Formula & Symmetry & System & Method & Volume [Å³/atom] \\
\hline
Sr4S3Se & P4/mmm, #123 & at 0.5 gigapascals & HSE06 & 28 \\
TiNbZrN3 & P6322, #182 & - & HISS & 11 \\
CuF3 & C2/m, #12 & biaxially strained by -0.8% in the (001) plane & r²SCAN+D3(BJ) & 12 \\
CuNb2 & Fmmm, #69 & - & HSE06 & 16 \\
Pb3P4 & P-43m, #215 & - & r²SCAN+D3(BJ) & 27 \\
gamma-InSe & R3m, #160 & at 4.5 gigapascals & LDA & 25 \\
Hg2CuBS4 & I-4, #82 & - & LDA & 18 \\
Ga2SbAs & P3m1, #156 & superlattice, 3/3 stacking & r²SCAN & 26 \\
Ta3NbAs4O4 & P1 & - & MACE-MPA-0 (machine-learned potential) & 16 \\
Sr2BiH2 & I4/mmm & - & HSE06 & 24 \\
VS2 & R-3m & - & rVV10 & 18 \\
Ti4C3 & I4/mmm, #139 & - & r²SCAN & 11 \\
MgGdCu2 & Fm-3m & - & r²SCAN & 18 \\
Ga2In2BN5 & I-4m2, #119 & - & HSE06 & 12 \\
Zn4MgO5 & R3m, #160 & - & GGA-PBEsol & 12 \\
NiFePt2Ca4N2 & I4/mmm, #139 & biaxially strained by -1.6% in the (001) plane & r²SCAN & 17 \\